Computed values

Task: estimate the RPBE result for regular Si–O bond, near-interface, SiO₂ on GaN polar faces (1.3 Å into the amorphous SiO2 from interface 1, the Ga face, (0001), of GaN against SiO2, total charge 0, reaction: among the atoms of Si-O + HCl, a step that breaks O-H and forms O-H) (remark: one path at one site in one model; not checked against measurements).
Answer: relative energy of the initial state (zero: separated neutral site and HCl gas molecule) -0.40 eV and formation energy of the final state from the neutral site and gas-phase HCl -0.57 eV

Q: What does PBEsol ΔSCF on r2SCAN+rVV10 geometries give for an N atom (bonded to 2 H and N, and to Ga of the surface) of intact adsorbed N2H4 on bare GaAs (110) substrate (coverage 0.74 × 10¹⁴ cm⁻²) (remark: its lab check passed, but had no case like this)?
A: The N 1s core ionization energy (relative to the vacuum level of the surface with no adsorbate, calibrated using one experimental peak) is 405.73 eV.